Crystal, System, Theory, Remark, Bader effective charge of hafnium in the ground state [e], "Bader charge on core-ionised Hf, counting the hole's positive charge [e]"
non-crystalline HfO₂ carrying 6.7 OH per nm² of surface, "surface Hf atom (bonded to 6 O, and to N of the adsorbate; 3.2 Å below the adsorbate-free surface's top heavy atom) beside intact adsorbed SiH3(NMe2), areal coverage of 0.84 per square nanometer", r²SCAN on r²SCAN+rVV10 geometries, "one small patch, and a learned potential made the glass", 2.62, 2.75